First-principles data

According to r2SCAN, a neutral missing Sn atom (V_Sn) in Sr2SnSb2 (space group P4/mbm, No. 127) (30-atom host supercell) has an average nearest-neighbor outward relaxation at the defect site of -0.038 Å and a displacement d_max of the most displaced host atom of 0.222 Å.